Simulation summary

WC predicts that hcp ruthenium in P63/mmc, hexagonal (biaxial ε∥ = -1.2%, (11-20) plane) has a lowest zone-center optical phonon frequency (negative if imaginary) of 211.8 1/cm.

DFT (PBEsol) gives CdZn2S2Se in P3m1, trigonal (in the MgZn2S2Se lattice) a lowest zone-center optical phonon frequency (negative if imaginary) of 41.34 1/cm, a mean electronic dielectric constant ε∞ of 6.620 and a mean long-wavelength refractive index of 2.573.

SevenNet-0+D3(BJ) (machine-learned potential) gives MoGeO4 in I-4m2, tetragonal (pressurized to 6 GPa) a lowest zone-center optical phonon frequency (negative if imaginary) of 142.9 1/cm.

SevenNet-l3i5 (machine-learned potential) predicts that KMgH3 in Pm-3m (+1.5% biaxial strain in the (001) plane, other dimensions held) has a lowest zone-center optical phonon frequency (negative if imaginary) of 158.4 1/cm.

CHGNet 0.3.0 (machine-learned potential) gives LiMg7 in P-6m2, hexagonal (under biaxial strain of +1% in the (0001) plane, other dimensions fixed) a lowest zone-center optical phonon frequency (negative if imaginary) of 75.01 1/cm.

DFT-LDA gives Ga2TeSe in R3m a lowest zone-center optical phonon frequency (negative if imaginary) of 50.76 1/cm.

SevenNet-l3i5 (machine-learned potential) gives cubic perovskite lead metastannate (pressurized to 6 GPa) a lowest zone-center optical phonon frequency (negative if imaginary) of -103.3 1/cm.

PW91 predicts that zinc-blende CdTe in F-43m (-0.8% uniaxial strain along [001]) has a lowest zone-center optical phonon frequency (negative if imaginary) of 142.8 1/cm.